SiHCl3 on NH-terminated TiN(111), with 1 ML NH in the next-layer N sites, coverage 1.08 per nm², intact / r²SCAN+rVV10 (remark: an idealized termination) / shortest nonbonded distance from adsorbate Cl to surface H: 2.81 Å / largest change in Si-Cl bond length on adsorption: 0.001 Å / largest change in Si-H bond length on adsorption: 0.001 Å
hydroxylated (-111) surface of monoclinic HfO2 with 2.3 terminal OH/nm² and 2.3 bridging OH/nm², band of the Hf-O stretch of OH bonded to Hf (mixed with the torsion of OH bonded to Hf; 3 modes per cell), 1.3 nm² cell / rev-vdW-DF2 (remark: not checked against measurements) / infrared intensity (per cell, field normal to the surface): 78 km/mol
SiBrI(a) → SiI(a) + Br(a) on the Si-terminated (10-12) face of NbSi2 / r²SCAN+rVV10//rev-vdW-DF2 (remark: the same calculation in rev-vdW-DF2 missed its lab check) / activation barrier from the adsorbed reactant: 0.18 eV
surface-bound SiBr3CH3 on silicon-terminated C54-TiSi2(111) / detailed balance with unit sticking on rev-vdW-DF2 (remark: this method missed its lab check on binding energies) / log10 of the desorption rate constant in s⁻¹ (200 °C): 12.5 / log10 of the desorption rate constant in s⁻¹ (300 °C): 13.2 / log10 of the desorption rate constant in s⁻¹ (400 °C): 13.6
(100) face of β-ZrF4, reaction ZrCl* + F* + SiCl4(g) → ZrCl2* + SiFCl3(g) at a top Zr atom (originally bonded to 6 F), 1.54 nm² cell / ωB97M-V//r²SCAN+rVV10 (remark: not checked against measurements) / reaction energy of the ligand's uptake: -0.20 eV
bare Ru(0001), (1,3-cyclohexadiene)(p-cymene)ruthenium adsorbed on a full inhibitor layer of butanethiol (bound by BuSH → C4H9S* + ½ H2; 5.7 per nm²), less one molecule per cell,, 1.57 nm² cell, gas at 10 Pa / transition-state theory on optB88-vdW//r²SCAN+rVV10 (remark: not checked against measurements; with estimated vibrations) / log10 of the equilibrium fractional coverage by the intact molecule, ignoring reactions (250 °C): -5.5
2H-WS2, F incorporated on the S sublattice (FS) / HSE06 hybrid DFT (remark: this method missed its lab check on levels) / zero phonon line (electron capture at charge +1): 0.98 eV / relaxation energy (electron capture at charge +1): 0.51 eV / mean phonon energy (electron capture at charge +1): 25 meV / lower bound on the Huang Rhys factor (electron capture at charge +1): 20.1 / classical barrier to nonradiative capture (electron capture at charge +1): 0.11 eV / emission peak if radiative (electron capture at charge +1): 0.47 eV
c-BN, La incorporated on the B sublattice (LaB), neutral, 1e20 defects/cm³ / HSE06 (partly with r²SCAN force constants) + T-matrix and Boltzmann transport (remark: the same calculation in r2SCAN missed its lab check; from a small supercell, whose images affect the defect strongly) / reduction of the lattice thermal conductivity at 300 K: 71 % / added thermal resistivity at 300 K: 2.7 m K/kW
dissociative electron ionisation of isolated Fe(CO)3 (products: Fe(CO)2, CO⁺, 2 e⁻) / PBE0-D3(BJ)//ωB97X-D3(BJ) (remark: not checked against measurements) / thermochemical threshold energy at 0 K: 15.48 eV
rutile TiO2, (101) film at +1% biaxial strain, space group P1, the ideal rutile cell's axes / DFT (PBEsol) (remark: not checked against measurements; its symmetry isn't settled; undoped rutile TiO2 comes out much too soft) / mean polar displacement of Ti along a: 0.000 Å / mean polar displacement of Ti along b: 0.000 Å / mean polar displacement of Ti along c: 0.000 Å / ionic polarization from formal charges: 0.1 μC/cm²
the Σ11 (110) twist grain boundary in fcc Cu / r2SCAN meta-GGA / shortest Cu-Cu distance: 2.32 Å
InGaZnO4 in a low-density amorphous state at 5.53 g/cm³, O atom (bonded to 2 In and 2 Zn at 2.04 to 2.21 Å), defect-free, quenched sample 2 / HSE06 on r²SCAN geometries (remark: such values missed their lab check; a learned potential made the glass) / quadrupole coupling C_Q of ¹⁷O: 0.99 MHz
H-covered Ge(001)-2×1, reaction H(g) + H* → H2(g) (abstraction by a radical) at a surface Ge atom, 2.56 nm² cell / r²SCAN+rVV10 / zero-point correction to the reaction energy (from the separated reactants to the separated products): 0.07 eV
CH3CH2C(O)CHCHCCH adsorbed on the Mo (110) facet / RPBE//rev-vdW-DF2 (remark: the same calculation in rev-vdW-DF2 missed its lab check) / adsorption energy (negative if bound): -4.14 eV / formation energy (against CH4(g), H2O(g) and H2(g)): 6.69 eV
polar o-Hf0.5Zr0.5O2 with 6.25% of the cations replaced by Ti, (111) film at +3% biaxial strain, one quasi-random Hf15Zr15Ti2O64 cell, lowest unconstrained path found for polarization reversal in 32 formula units / r²SCAN+rVV10 (remark: not checked against measurements) / switching barrier: 13.2 meV per formula unit
reactant-complex minimum on the gas-phase potential energy surface for Al(CH3)3 + SiH3OSiOSiH3 → Al(Si(CH3)(OSiH3)2)(CH3)2, singlet; second reactant: a molecular model of a twofold Si, which is a silylene; surface modeled: silica / ωB97X-D3(BJ) / entropy at 298 K and 1 bar relative to the separated reactants: -183.7 J/(mol K) / Al-O distance (additional bond between the two reactants): 1.91 Å / Al-O Mayer bond order (additional bond between the two reactants): 0.52 / total Hirshfeld charge on the first reactant's atoms: -0.05 e